Simulation summary

NbAu2 [P6/mmm] | r²SCAN | ΔE_f -0.2 eV/atom
Pt5AgSi [P4/mmm, #123] | r2SCAN+SOC | ΔE_f -0.3 eV/atom
SrTiNiAs2 [F222] | r²SCAN | ΔE_f -1.0 eV/atom
VMo2 [I4/mmm, #139] | SCAN | ΔE_f -0.1 eV/atom
NbRh2Co [P4/mmm, #123] | HSE06 | ΔE_f -0.3 eV/atom
BaLaP2O8 [P-3m1, #164] | PBEsol | ΔE_f -2.7 eV/atom
Ti2Co3Ga [R-3m, #166] | WC | ΔE_f -0.4 eV/atom
Au5In4Bi [P3m1, #156] | PBEsol | ΔE_f -0.1 eV/atom
Ni2Te [P63/mmc, #194] | SevenNet-l3i5 (machine-learned potential) | ΔE_f 0.0 eV/atom
CrIn2Se2S2 [Imma], spins ferromagnetic | HSE06 (remark: doubtful: it includes the strain energy of another functional's geometry) | ΔE_f -0.7 eV/atom
CdScRhPt [F-43m, #216] | HSE06 | ΔE_f -0.9 eV/atom
Cu2BiBSe4 [Ama2, #40] | PBEsol | ΔE_f -0.1 eV/atom
Mg4Bi2N [I4/mmm] | LAK | ΔE_f -0.3 eV/atom
ordered Cd0.4Zn0.6S0.6Te0.4 [R3m, #160] | r²SCAN | ΔE_f -0.7 eV/atom
ZrTeFI [P1] | rVV10 | ΔE_f -1.8 eV/atom
NiFe [Pm-3m] | LDA (remark: doubtful: it includes the strain energy of another functional's geometry) | ΔE_f 0.2 eV/atom
WGa [I41/amd, #141] | BEEF-vdW (remark: doubtful: it includes the strain energy of another functional's geometry) | ΔE_f 0.5 eV/atom
MoAg [R-3m, #166] | PBEsol | ΔE_f 0.5 eV/atom
lead metaantimonate [Pmma, #51] | PBEsol | ΔE_f -1.3 eV/atom
ordered InAs0.8Sb0.2 [R-3m, #166] | MS-B86bl (remark: doubtful: it includes the strain energy of another functional's geometry) | ΔE_f 0.0 eV/atom
Fe6SiC2F6 [P-31m, #162] | r2SCAN+rVV10 | ΔE_f -0.9 eV/atom
ZnGaSiN3 [Cc] | MACE-MPA-0 (machine-learned potential) | ΔE_f -0.7 eV/atom
K2CdSnI6 [R3, #146] | r2SCAN+D3(BJ) (remark: doubtful: it includes the strain energy of another functional's geometry) | ΔE_f -1.3 eV/atom
lead-tin yellow type I [Pnma, #62] | SCAN+rVV10 (remark: doubtful: it includes the strain energy of another functional's geometry) | ΔE_f -1.3 eV/atom